[PBEsol] CuCd4 (No. 139): V/N = 18.6 Å3/atom
[SCAN+rVV10] Zn2ScSbS3O3 (No. 1) (remark: doubtful: it includes the strain energy of another functional's geometry): enthalpy of mixing ΔH_mix from the R3 end members ScZn2SbO6 and ScZn2SbS6 = 69.53 meV/atom
[HSE06] La2CdO2 (I4/mmm): compression modulus = 55 GPa
[r2SCAN+D3(BJ)-ATM] HfSrF6 (No. 166): me* = 0.82 m_0
[HSE06] InSiCN (P3m1) (remark: without LO-TO splitting): ω_max(Γ) = 829 1/cm
[PBEsol] rock salt magnesium selenide (No. 225): theoretical minimum vertical band gap = 2.514 eV; vs lab value: MgSe (zinc blende, F-43m): band gap 4.05 eV (300 K)
[r2SCAN] RhNi3Mn2Sc2 (No. 69): average distance from Ni to its 8 nearest neighbors = 2.653 Å
[HISS] Zn3Cd2NiO6 (No. 146) (remark: doubtful): theoretical band gap Eg = 2.20 eV
[SCAN+rVV10] SnIn2TeO8 (No. 65): formation energy = -1.69 eV atom⁻¹
[LDA] Cu2CdHfSe2Te2 (Fmm2), -0.5% biaxial strain in the (001) plane: strain energy = 0.250 meV/atom, average in-plane stress (σxx + σyy)/2 (tensile > 0) = -0.284 GPa
[PBEsol] Li2RbBN2 (No. 139): formation energy = -0.74 eV atom⁻¹
[BEEF-vdW] ordered CdS0.2Te0.6Se0.2 (No. 1): formation energy = -0.52 eV atom⁻¹
[rev-vdW-DF2] Au4H4SeS3 (No. 8): hole conductivity effective mass (directional harmonic mean) = 0.397 m_0
[HISS] Ga2FeSi (No. 194), (0001)-plane biaxial strain: -1.2%: theoretical band gap Eg = 0.00 eV
[r2SCAN] In5NAs3Sb (No. 160), at 2 gigapascals: V/N = 26.1 Å3/atom
[r2SCAN+D4] ZnHg2MgCd2S6 (No. 8): theoretical band gap Eg = 1.28 eV